First-principles data

Crystal; Space group; System; Functional; Remark; Result
beta-gallium sesquioxide; C2/m, no. 12; N_O–Gaᵢ pair, charge +1, spin 1/2, on the O site with 3 Ga at a mean 1.87 Å, about Cs symmetry; HSE; this charge is never the stable one; "net spin on all the Ga atoms 0.51 electrons; net spin on all the N atoms 0.00 electrons; net spin on all the O atoms 0.49 electrons"
wurtzite gallium mononitride; P6₃mc, no. 186; Ge_Ga–Mn_Ga pair, charge +1, spin 2, about C1 symmetry; HSE; -; "net spin on all the Ga atoms 0.09 electrons; net spin on all the Ge atoms 0.01 electrons; net spin on all the Mn atoms 3.84 electrons; net spin on all the N atoms 0.07 electrons"
monoclinic zirconium(IV) oxide; -; Ga_Zr–Va_O pair, charge +2, spin 1/2, on the O site with 3 Zr at a mean 2.09 Å, about C1 symmetry; DD-PBE0 on HSE06 geometries; -; "net spin on all the Ga atoms -0.01 electrons; net spin on all the O atoms 1.03 electrons; net spin on all the Zr atoms -0.02 electrons"
indium gallium zinc oxide; P2/m, no. 10; Ir_Ga center, Ga and Zn ordered in rows, charge 0, spin 1, about Cs symmetry; PBEsol on HSE06 geometries; -; "net spin on all the Ga atoms 0.04 electrons; net spin on all the In atoms 0.01 electrons; net spin on all the Ir atoms 1.29 electrons; net spin on all the O atoms 0.60 electrons; net spin on all the Zn atoms 0.07 electrons"
ordered Hf₀.₅Zr₀.₅O₂; Pc, no. 7; Ga_Hf–N_O pair, polar orthorhombic phase, Hf and Zr in alternate (001) planes, charge -1, spin 1/2, on the O site with 2 Hf and 1 Zr at a mean 2.11 Å, about C1 symmetry; DD-PBE0 on HSE06 geometries; this charge is never the stable one; "net spin on all the Ga atoms -0.01 electrons; net spin on all the Hf atoms 0.00 electrons; net spin on all the N atoms 0.87 electrons; net spin on all the O atoms 0.15 electrons; net spin on all the Zr atoms -0.01 electrons"
zinc-blende gallium monophosphide; -; Pd_Ga center, charge 0, spin 3/2, about Td symmetry; PBEsol on HSE06 geometries; the ground state is unsure; "net spin on all the Ga atoms 0.41 electrons; net spin on all the P atoms 1.82 electrons; net spin on all the Pd atoms 0.78 electrons"